At the DFT (r2SCAN) level, Li1 Ru2 W1 [No. 225] shows a λep of 0.478 and an electronic mean free path ℓ at room temperature of 4.998 nm.

According to DFT (PBEsol), Ga2 In1 La1 Zn1 [No. 44] (using the LaAuInGa2 cell parameters) has a λep of 0.288 and an electronic mean free path ℓ at room temperature of 9.760 nm.

According to DFT (PBEsol), Pt1 Si2 [No. 64] (using the NiSi2 cell parameters) has a λep of 0.388 and an electronic mean free path ℓ at room temperature of 9.230 nm.

At the DFT (PBEsol) level, Mg1 Y1 Zn2 [No. 225] shows a λep of 0.299 and an electronic mean free path ℓ at room temperature of 11.48 nm.

According to DFT (r2SCAN), WV [Fd-3m] has a λep of 0.471 and an electronic mean free path ℓ at room temperature of 7.720 nm.

According to DFT (PBEsol), Zr2NbC2 [C2/c] has a λep of 0.325 and an electronic mean free path ℓ at room temperature of 7.102 nm.

At the DFT (PBEsol) level, Mo2 Ta1 [No. 65] shows a λep of 0.244 and an electronic mean free path ℓ at room temperature of 18.56 nm.

At the DFT (PBEsol) level, ZrAuCu4 [F-43m] shows a λep of 0.545 and an electronic mean free path ℓ at room temperature of 3.352 nm.

According to DFT (r2SCAN), TaNbMo2 [F-43m] has a λep of 0.329 and an electronic mean free path ℓ at room temperature of 11.89 nm.

At the DFT (r2SCAN) level, L12 Pd3Au [Pm-3m] shows a λep of 0.274 and an electronic mean free path ℓ at room temperature of 16.50 nm.

According to DFT (PBEsol), N3 Nb1 Ta1 V1 [No. 38] (remark: doubtful) has a λep of 0.107 and an electronic mean free path ℓ at room temperature of 18.20 nm.

At the DFT (PBEsol) level, Co1 O2 Pt1 [No. 166] (+1.5% shear, axes [1-100] and [11-20]) shows a λep of 0.066 and an electronic mean free path ℓ at room temperature of 54.94 nm.

According to DFT (PBEsol), Mo5 W1 [No. 65] has a λep of 0.398 and an electronic mean free path ℓ at room temperature of 12.57 nm.

According to DFT (PBEsol), Sc6Sn2C [Fm-3m] (on the lattice of Sc6Sn2O) has a λep of 0.303 and an electronic mean free path ℓ at room temperature of 3.930 nm.

At the DFT (r2SCAN) level, ScPtCu [Cmcm] shows a λep of 0.339 and an electronic mean free path ℓ at room temperature of 7.355 nm.

At the DFT (r2SCAN) level, Hf1 Pt7 [No. 225] shows a λep of 0.371 and an electronic mean free path ℓ at room temperature of 5.863 nm.

According to DFT (r2SCAN), Pt2 Ta1 [No. 71] has a λep of 0.469 and an electronic mean free path ℓ at room temperature of 8.356 nm.

According to DFT (r2SCAN), AuIn2 [Fm-3m] has a λep of 0.412 and an electronic mean free path ℓ at room temperature of 15.15 nm.

At the DFT (r2SCAN) level, ordered TaGe0.5Si1.5 [No. 5] shows a λep of 0.347 and an electronic mean free path ℓ at room temperature of 9.175 nm.

According to DFT (r2SCAN), Cu1 Hf1 Pd1 Rh1 [No. 47] has a λep of 0.108 and an electronic mean free path ℓ at room temperature of 32.77 nm.

According to DFT (r2SCAN), Au1 Zn2 Zr1 [No. 216] has a λep of 0.849 and an electronic mean free path ℓ at room temperature of 3.170 nm.

At the DFT (r2SCAN) level, Pd7 Y1 [No. 225] shows a λep of 0.194 and an electronic mean free path ℓ at room temperature of 13.26 nm.

According to DFT (r2SCAN), MgYNiCu [F-43m] has a λep of 0.627 and an electronic mean free path ℓ at room temperature of 4.510 nm.

According to DFT (r2SCAN), TiV2Mo [Fm-3m] (remark: doubtful) has a λep of 1.905 and an electronic mean free path ℓ at room temperature of 1.082 nm.